Computed values

reaction Ir(EtCp)(cod)* → Ir(cod)* + (EtCp)* on Ir(111) precovered with 5.0 O per nm², 1.61 nm² cell, cod: 1,5-cyclooctadiene
functional: r²SCAN+rVV10//rev-vdW-DF2
remark: the same calculation in rev-vdW-DF2 missed its lab check on clean surfaces' barriers; any barrier to entering the layer is left out; the saddle is mainly another motion than the bond's breaking
energy of the transition state relative to the gas-phase reactant: -0.80 eV

bare AlN(10-10), C atom (in C2H3O2; bonded to 2 O and C) of reacted acetic acid (split into C2H3O2 (on Al) and H (on N)), coverage 1.08 per nm²
functional: r²SCAN ΔSCF on r²SCAN+rVV10 geometries
remark: not checked against measurements; other products may be lower; less sure, as electrons probably drifted into a level that the hole pulls down
core-level C 1s binding-energy shift (relative to C bonded to 2 O and C in gaseous AcOH): -1.24 eV
final-state (screening) part of the C 1s shift (relative to C bonded to 2 O and C in gaseous AcOH): -2.43 eV

bare Ru(0001), reaction EtOH → OEt* + H* (by O-H scission; EtOH = ethanol), 1.01 nm² cell, gas at 10 Pa
functional: transition-state theory on optB88-vdW//r²SCAN+rVV10
remark: r2SCAN+rVV10 missed its lab check on sticking probabilities; assumes that the H is carried off; with estimated vibrations
log10 of the net rate per site in s⁻¹, ignoring competing reactions (150 °C): 3.6
log10 of the net rate per site in s⁻¹, ignoring competing reactions (250 °C): 3.0
log10 of the net rate per site in s⁻¹, ignoring competing reactions (350 °C): 2.7
log10 of the net rate per site in s⁻¹, ignoring competing reactions (450 °C): 2.5

tin-doped HfO2 in the polar Pca2_1 phase, Sn on 6.25% of cation sites, (111) film, +2% epitaxial strain, one Hf30Sn2O64 SQS supercell
functional: r²SCAN+rVV10
mean Bader charge of Sn: 2.58 e
mean Bader charge of Hf: 2.74 e
mean Bader charge of O: -1.36 e

B19 MoIr
functional: r²SCAN + spin-orbit coupling + Boltzmann transport
remark: the same calculation in r2SCAN missed its lab check; the phonons aren't converged
electron mean free path at 295 K, as ρλ over the phonon-limited resistivity (along a): 5.20 nm
electron mean free path at 295 K, as ρλ over the phonon-limited resistivity (along b): 5.00 nm
electron mean free path at 295 K, as ρλ over the phonon-limited resistivity (along c): 6.47 nm
current-weighted electron mean free path at 295 K (along a): 6.43 nm
current-weighted electron mean free path at 295 K (along b): 5.94 nm
current-weighted electron mean free path at 295 K (along c): 7.05 nm

gaseous BMe2(acac), acac: acetylacetonato
functional: PBE0-D3(BJ)
dipole moment: 4.62 D
HOMO energy: -6.75 eV
theoretical HOMO-LUMO gap: 4.92 eV
zero-point energy: 504.8 kJ/mol
standard entropy at 298 K: 435 J/(mol K)
harmonic wavenumber of the strongest infrared band: 1593 cm-1

2×1 reconstruction of the clean Si(001) surface, reaction PH3(g) → PH2* + H* (dissociative adsorption) at the two atoms of one dimer (bare Ge and bare Ge), periodic surface cell, 2.36 nm²
functional: transition-state theory on RPBE//r²SCAN+rVV10
remark: r2SCAN+rVV10 missed its lab check on barriers; the adsorbed state is at another site
log10 of the rate constant of crossing the barrier in s⁻¹ (from the adsorbed state, 400 °C): 4.8
log10 of the rate constant of crossing the barrier in s⁻¹ (from the adsorbed state, 600 °C): 6.6
log10 of the rate constant of crossing the barrier in s⁻¹ (from the adsorbed state, 800 °C): 7.7
log10 of the rate constant of crossing the barrier in s⁻¹ (from the adsorbed state, 1000 °C): 8.5

amorphous oxide with a metal composition of In:Ga:Zn = 1:3:6, Zn atom (bonded to 4 O; 3.41 Å from the defect) at an O vacancy (charge +2; the missing O was bonded to 1 In and 2 Zn; nearest metals In at 2.1 Å, Zn at 2.3 Å, Zn at 3.0 Å, Ga at 3.3 Å and Zn at 3.4 Å)
functional: r2SCAN
remark: not checked against measurements; a learned potential made the glass; without the cell's charged background, about 0.2 eV higher per unit of positive charge; with the core hole its sign may differ
initial-state Zn 1s binding-energy shift (relative to its element's mean in the defect-free film): -0.04 eV
initial-state Zn 1s binding-energy shift (relative to the same atom without the defect): 0.17 eV

NiAl (Pm-3m), vacancy-mediated migration of gallium, substitutional on the Ni site, paired with V_Ni
functional: optB86b-vdW on r²SCAN geometries
remark: not checked against measurements; an upper bound; activation energies built on it missed their lab check
migration barrier (in all three dimensions): 2.57 eV
top of the highest hop in which the guest moves (above the lowest guest-vacancy pair): 1.04 eV

reaction [Ru(H2O)6]³⁺ + C3H6NO2⁻ ⇌ [Ru(C3H6NO2)(H2O)4]²⁺ + 2 H2O in aqueous solution, ligand, in any protonation state: L-alaninate
functional: PBE0-D3(BJ)/SMD//B3LYP-D4 with no outer waters
remark: the same calculation in ωB97M-V/SMD missed its lab check; the method's mean absolute error on like measurements is 8.8 log units
log10 of the binding constant at 25 °C: 31.1

GaEt3 adsorbed on a free monolayer of MoS2, with one top S in 16 missing, adsorbed as the whole molecule, 0.72 per square nanometre
functional: RPBE-D3//r²SCAN+rVV10
remark: not checked against measurements
adsorption energy (negative if bound): -0.83 eV

MoSi2 (I4/mmm), (112) surface, outer planes as cut: Si/Si/Mo/Si at depths of 0.0/0.7/1.3/2.0 Å, axes: 3.2 × 3.2 × 7.9 Å
functional: RPBE//rev-vdW-DF2
remark: not checked against measurements
work function: 4.4 eV
expt.: MoSi2 (I4/mmm): work function = 4.5 eV (approximate mid-value of reported values)